First-principles data

When a Ga atom (bonded to 4 O and 1 H; to 4 O without the defect; 1.79 Å from the defect) at an O vacancy holding two H (charge 0; as two H on metals; the missing O was bonded to 2 In and 2 Zn; nearest metals Zn at 1.8 Å, Zn at 2.0 Å, In at 2.2 Å, Ga at 3.4 Å and Ga at 3.5 Å) in amorphous InGaZnO4 (cooled at 270 K/ps) is calculated with DFT (r2SCAN) (remark: such values missed their lab check; a learned potential made the glass; includes a lasting rearrangement of the glass), the ⁷¹Ga NMR quadrupolar coupling parameter C_Q is 14.7 MHz and the quadrupolar asymmetry parameter ηQ is 0.87.
When a Ga atom (bonded to 4 O; 3.08 Å from the defect) at an O vacancy holding one H (charge -1; as H on metal; the missing O was bonded to 2 Ga and 1 Zn; nearest metals Zn at 1.9 Å, Ga at 2.0 Å, Ga at 2.7 Å, Ga at 3.2 Å and In at 3.4 Å) in a-InGaZnO (In:Ga:Zn = 1:3:2) is calculated with LAK on r2SCAN geometries (remark: such values missed their lab check; a learned potential made the glass; metals trap two of the electrons, and in HSE06 such forms are almost never as stable as charge +1), the ⁷¹Ga NMR quadrupolar coupling parameter C_Q is 28.5 MHz.
When a Ga atom (bonded to 4 O at 1.80 to 1.85 Å) in a-Ga2O3 (sample 2, generated by quenching, no defect introduced) is calculated with r2SCAN with semicore states (remark: such values missed their lab check; a learned potential made the glass), the ⁷¹Ga NMR quadrupolar coupling parameter C_Q is 21.2 MHz.
When a Ga atom (bonded to 4 O; 2.54 Å from the defect) at an O vacancy (charge +2; the missing O was bonded to 2 In and 1 Ga; nearest metals In at 2.1 Å, Ga at 2.5 Å, In at 2.6 Å, In at 3.2 Å and In at 3.3 Å) in amorphous In-Ga oxide (In:Ga = 1:1) is calculated with HSE06 on r2SCAN geometries (remark: such values missed their lab check; a learned potential made the glass; includes a lasting rearrangement of the glass), the ⁷¹Ga NMR quadrupolar coupling parameter C_Q is -13.2 MHz.